DFT results

Crystal & Symmetry & Functional & Computed band gap [eV] \\
\hline
LiAuAs2 & C2/m & PBEsol & 0.00 \\